First-principles data

Calculations on trigonal Cu2O4Ru in #164 with r²SCAN yield a net spin moment of 0.15 μB/atom.
Calculations on Sc2ZrO5 in Cmcm with r²SCAN yield a net spin moment of 0.00 μB/atom.
With r²SCAN+D4, we obtain for cubic CdGeLi2 in #216 a net spin moment of 0.00 μB/atom.
With r²SCAN+rVV10, we obtain for monoclinic C2O6Ti in #14 a net spin moment of 0.00 μB/atom.
With r²SCAN+rVV10, we obtain for monoclinic Se5V3 in #15 a net spin moment of 0.62 μB/atom.
Calculations on orthorhombic InPtSi2 in #64 with r²SCAN yield a net spin moment of 0.00 μB/atom.
Calculations on monoclinic Cu2O6SeTi in #15 with r²SCAN+rVV10 yield a net spin moment of 0.00 μB/atom.
Calculations on rhombohedral Au3Bi2Cs3 in #166 with HSEsol yield a net spin moment of 0.00 μB/atom.